Computed values

- Fr2MoOCl5 in I4mm: r²SCAN+U+rVV10 absolute local spin moment on Mo including SOC 0.42 μ_B
- Ba2LaInTe4 in P2/m: r²SCAN+rVV10 modulus of the indium nuclear quadrupole coupling e²Qq/h 13.4 MHz, highest In NQR frequency 2.22 MHz
- Y3Ti3O8Se2 in P2_1/m: r²SCAN+U magnetic moment 0.0 μ_B/atom
- Ni12SiB5 in Immm: r2SCAN 450 nm reflectance 54 %, 550 nm reflectance 58 %, 633 nm reflectance 61 %, 650 nm reflectance 61 %
- 12R-PbI2: r²SCAN+rVV10 dE_g/dP -145 meV/GPa, calculated bandgap volume deformation potential αV 2.04 eV, calculated dE_g^dir/d ln V 2.04 eV, bulk modulus (K) 14.1 GPa; vs expt.: PbI2 (CdI2 type, P-3m1): bulk modulus = 15.44 GPa (298 K, adiabatic, Hill average of single-crystal elastic constants, Brillouin scattering); PbI2 (phase not stated): pressure slope of the gap = -165 meV/GPa (80 K, shift of n = 1 exciton peak)
- SrCa2Pd2 in C2/c: r2SCAN 450 nm reflectance 40 %, 550 nm reflectance 52 %, 633 nm reflectance 60 %, 650 nm reflectance 61 %
- LiSr2CeTe4 in P2/m: r²SCAN+rVV10 band center ε_5p − E_VBM of occupied Te states -1.99 eV
- Sr3Ga4Ge4 in C2/m: r2SCAN C44 23.5 GPa, C55 31.7 GPa, C66 43.6 GPa, C15 5.8 GPa, C25 -6.3 GPa, C35 3.2 GPa